Simulation summary

With WC, we obtain for the (001) NbSi surface in P2₁3, #198 (10.0 Å thick layer) a density of electronic states g(E) within roughly 0.2 eV on either side of the Fermi level of 0.587 states/eV per atom.
Calculations on the (001) Ti₃SiC surface in Pnma, #62 (5.9 Å thick layer) with N12 yield a density of electronic states g(E) within roughly 0.2 eV on either side of the Fermi level of 1.153 states/eV per atom.